Calculated properties

compound, symmetry, system, functional, result
Mg8Hg3RhS12, "P1, No. 1", (001) face, r²SCAN, surface energy 0.5 J/m²
Ag13Ga5, "Pm, No. 6", -, r²SCAN, shear modulus 33 GPa; Young's modulus 88 GPa
Cr4Re, "I4/m, No. 87", (120) face, r²SCAN, work function 4.1 eV
Ta3AlC2, "P6_3/mmc, No. 194", "(0001) face, slab: large", r²SCAN, adsorption energy of F by r2SCAN -2.42 eV